Calculated properties

ordered CdAs1.75P0.25 (P1) by HSEsol => calculated band-gap energy 1.6 eV
Ca2CoCu2O5 (Cmmm) by r2SCAN => ΔEf -1.8 eV atom⁻¹
LaIrRhAs2 (Cmme) by r2SCAN => DOS near EF (about ±0.4 eV) 0.571 states/eV per atom
Mg3Y3AgZn2 (P-62m) by SevenNet-l3i5 (machine-learned potential) (remark: doubtful: it relaxed to a cell whose proportions differ from the given one's by over 8%; without LO-TO splitting) => ω_max(Γ) 224 cm-1
V2AlC MAX phase (P63/mmc), Cu substituting for Al, 12.5% Cu by r2SCAN => DOS near EF (about ±0.4 eV) 0.561 states/eV per atom
MnPd4(001) (I4/m), 5.9 Å thick by PBEsol (remark: not the ground state) => surface energy γ 1.9 J m⁻²
HfCu2Al (P63/mmc), Si substituting for Al, 1 in 8 by HSE06 (remark: doubtful: it includes the strain energy of another functional's geometry) => substitution energy 0.0 eV
ilmenite-type ZnGeO3 (R-3), point defect Ir_{Zn}, 1 out of 8 by HSE06 => calculated E_LUMO − E_HOMO 0.000 eV
Sr2Ag (C2/m) by PET-OMAD-S (machine-learned potential) => softest optical mode frequency at q = 0 (negative if unstable) 48.95 cm-1
Hf2SiGeO8 (I-4m2) by MACE-MPA-0 (machine-learned potential) => volume 11 Å³/atom
CaNiSi2 (Cmcm) by PBEsol (remark: without LO-TO splitting) => ω_max(Γ) 432 cm-1
BaCaZnS3 (Cmcm), point defect Vac_{Ca}×, 36 atoms/cell by r2SCAN (remark: doubtful: the moment doesn't fit the electron count, so bands are partly filled on this k-mesh) => total magnetic moment per cell 1.501 μ_B, largest single-site spin moment (m_max) 0.176 μ_B